Calculated properties

1. monoclinic ZrO2 (space group P21/c), Cl on O's site next to Ta on Zr's site, charge +1, spin 1/2, on the O site with 3 Zr at a mean 2.09 Å, about C1 symmetry, nucleus: Zr with 7 O at 2.04 to 2.32 Å, 4.0 Å from the atom with the most spin: DFT-HSE06 (remark: hardly checked against measurements for such a metal; the isotropic part lacks core polarization) ⁹¹Zr dipolar hyperfine term T (A∥ = a_iso + 2T) 0.58 MHz